Computed values

RbAlF4(100) covered by SrCaSi(101) was studied in r2SCAN+rVV10, where its interface separation energy equals 0.611 J/m2, its shortest film–substrate distance equals 2.42 Å and its interfacial dipole energy equals 1.33 eV.
Cmc21 Gd3GaO6(110) on Cmc21 Si2N2O(100), fit 2 was studied in r2SCAN+rVV10, where its shortest film–substrate distance equals 1.62 Å.
Within DFT (r2SCAN), B33 TiNi (Cmcm) is found to have a net spin moment of 0.00 μB per atom.
Ta2O5(110) covered by TaAs2(20-1) was studied in r2SCAN+rVV10 (remark: this method failed a lab check: work of separation), where its interface separation energy equals 0.771 J/m2.
Within r2SCAN+rVV10, BaO(100) covered by Au(100) (remark: this method failed a lab check: work of separation) is found to have an interface separation energy of 0.754 J/m2.
Within DFT (r2SCAN), the (101) surface plane of BaPbF4 (P4/mmm) is found to have an ionization energy of 6.54 eV.
PdCoO2(01-12) on GaSb(110) was studied in r2SCAN+rVV10 with HSE06 band edges (remark: this method failed a lab check: a barrier's change between two metals on one substrate), where its Schottky barrier to the conduction band equals 0.454 eV and its Schottky barrier to the valence band equals 0.161 eV.
Within r2SCAN+rVV10, Pm-3m MgAg(110) on Pm-3m NbRh3(110) is found to have an interface separation energy of 3.24 J/m2, a shortest film–substrate distance of 2.59 Å and a work function of MgAg minus that of NbRh3 of -0.243 eV.
Ni3Sn4(20-1) covered by Bi4Se3(0001) was studied in r2SCAN+rVV10, where its interface separation energy equals 0.865 J/m2, its shortest film–substrate distance equals 2.60 Å and its work function of Bi4Se3 minus that of Ni3Sn4 equals -0.0325 eV.
Sb2Se3(100) covered by Au(110) was studied in r2SCAN+rVV10, where its shortest film–substrate distance equals 2.56 Å and its interfacial dipole energy equals 0.545 eV.
Within r2SCAN+rVV10, InP(110) covered by BaTe(100) is found to have an interface separation energy of 0.374 J/m2, a shortest film–substrate distance of 3.04 Å and an interfacial dipole energy of -1.08 eV.
Within r2SCAN+rVV10 with HSE06 band edges, Fm-3m MgO(100) on P63mc CdS(10-10) is found to have a valence-band offset (MgO minus CdS) of -0.647 eV and a conduction-band offset (MgO minus CdS) of 3.85 eV.
Within DFT (r2SCAN), Ti3VC4 (Cmmm) is found to have a r2SCAN work of adhesion to Cu(001) of 1.81 J/m2.
LaOCl(001) covered by Tb2O2Te(103) was studied in r2SCAN+rVV10 with HSE06 band edges (remark: 4f levels left out), where its valence-band offset (Tb2O2Te minus LaOCl) equals 3.07 eV and its conduction-band offset (Tb2O2Te minus LaOCl) equals -0.771 eV.
Within r2SCAN+rVV10, R-3m B(01-12) on Fm-3m CaO(100) is found to have an interface separation energy of 1.83 J/m2, a shortest film–substrate distance of 1.51 Å and an interfacial dipole energy of 3.51 eV.
Within HSE06 + SOC, Ge/Ge0.875Sn0.125 on Si0.1875Ge0.8125(110) is found to have a conduction-band offset (Ge0.875Sn0.125 minus Ge) of -0.220 eV, a valence-band offset (Ge minus Ge0.875Sn0.125) of -0.273 eV, a computed band gap of Ge of 0.662 eV and a computed band gap of Ge0.875Sn0.125 of 0.170 eV.
InP(111)B covered by CaZn2As2(0001) was studied in r2SCAN+rVV10 with HSE06 band edges, where its valence-band offset (CaZn2As2 minus InP) equals 0.229 eV and its conduction-band offset (CaZn2As2 minus InP) equals 0.0609 eV.
Within r2SCAN with HSE06 band edges, the Yb3Si5–SiGe(110) interface is found to have a Schottky barrier to the conduction band of 0.587 eV and a Schottky barrier to the valence band of 0.448 eV.
BaAgSb(0001) covered by CuAl2(110) was studied in r2SCAN+rVV10, where its shortest film–substrate distance equals 2.90 Å and its interfacial dipole energy equals 3.13 eV.
BaAg5(0001) covered by Sb(0001) was studied in r2SCAN+rVV10, where its interface separation energy equals 0.999 J/m2, its shortest film–substrate distance equals 2.74 Å and its work function of Sb minus that of BaAg5 equals 0.295 eV.
Within r2SCAN+rVV10, Ag(001) deposited on ZrO2(001) (baddeleyite type) is found to have a vertical distance across the interface of 2.00 Å.
Within DFT (r2SCAN), an amorphous SiO2–HfO2 dielectric stack incorporating a layer of Th–Zr–O with cation fractions of 75% Th and 25% Zr (remark: a learned potential made the glass) is found to have a threshold voltage shift ΔVth of -0.287 V, a thickness increment Δt of 3.04 Å and a per-cation energy referenced to the corresponding crystalline oxide of 0.499 eV.
Within r2SCAN+rVV10, Ti3B4(001) covered by Sn(100), fit 2 is found to have an interface separation energy of 3.00 J/m2, a shortest film–substrate distance of 2.78 Å and a work function of Sn minus that of Ti3B4 of 0.370 eV.
RbH(110) covered by InVO4(011) was studied in r2SCAN+rVV10 with HSE06 band edges, where its valence-band offset (InVO4 minus RbH) equals -3.17 eV and its conduction-band offset (InVO4 minus RbH) equals -2.43 eV.
Within r2SCAN+rVV10 with HSE06 band edges, Al(111) on MgBe2N2(0001), fit 3 (remark: this method failed a lab check: a barrier's change between two metals on one substrate) is found to have a Schottky barrier to the conduction band of 2.54 eV and a Schottky barrier to the valence band of 2.88 eV.
CaSb2O6(10-12) covered by LuPd(100) was studied in r2SCAN+rVV10 (remark: this method failed a lab check: work of separation), where its interface separation energy equals 5.13 J/m2.
Mg2Si(111) covered by Nb5B6(010) was studied in r2SCAN+rVV10, where its shortest film–substrate distance equals 2.32 Å and its interfacial dipole energy equals 0.881 eV.
Within r2SCAN+rVV10, Rb2P3(011) covered by rock-salt NbN(100) (remark: this method failed a lab check: work of separation) is found to have an interface separation energy of 0.755 J/m2.
Within r2SCAN+rVV10 with HSE06 band edges, Pm-3m BaZrO3(100) on P63/mmc WSe2(0001) is found to have a valence-band offset (BaZrO3 minus WSe2) of -1.14 eV and a conduction-band offset (BaZrO3 minus WSe2) of 2.12 eV.
Within r2SCAN+rVV10 with HSE06 band edges, ScSb(100) on Ca4P2O(001) (remark: this method failed a lab check: a barrier's change between two metals on one substrate) is found to have a Schottky barrier to the conduction band of 1.24 eV and a Schottky barrier to the valence band of 0.796 eV.
R-3m KErTe2(10-14) on Fd-3m Si(110), fit 3 was studied in r2SCAN+rVV10 with HSE06 band edges (remark: 4f levels left out), where its valence-band offset (KErTe2 minus Si) equals -0.739 eV and its conduction-band offset (KErTe2 minus Si) equals -0.209 eV.
Within r2SCAN+rVV10 with HSE06 band edges, PdTe2/single-layer GeS (remark: this method failed a lab check: a barrier's change between two contacts, against spectra) is found to have a Schottky barrier to the conduction band of 1.40 eV and a Schottky barrier to the valence band of 1.00 eV.